First-principles data

According to HSE06+BSE, Be2SSe (space group P-4m2) has a 589 nm refractive index with excitonic contributions included of 2.556.